Simulation summary

(101) surface of α-cristobalite SiO2 with a single-silanol density of 4.9 nm⁻², C atom (in C2H7O2Si; bonded to 3 H and Si; one of 2 alike) of the adsorbed product of the step O-SiMe2(NMe2)* + H2O2 → O-SiMe2(OOH)* + HNMe2 (earlier: SiMe2(NMe2)2 binds at O-H and loses NMe2 as HNMe2), coverage 0.61 × 10¹⁴ cm⁻² | r²SCAN ΔSCF on r²SCAN+rVV10 geometries (remark: its lab check passed, but had no case like this; the product may have lower forms) | C 1s core-level binding energy (CLBE, from the surface's pre-adsorption vacuum level, aligned to one measured peak): 289.99 eV